First-principles data

formula & space group & case & functional & average DOS within approximately ±0.2 eV of the Fermi level [states/eV per atom] \\
\hline
(10-10) Sc3Pt2 surface & P-3m1, #164 & 15.7 Å slab & HSE06 hybrid DFT & 0.563 \\
(10-10) NiAs-type NbS surface & - & 16.9 Å slab & DFT-LDA & 0.680 \\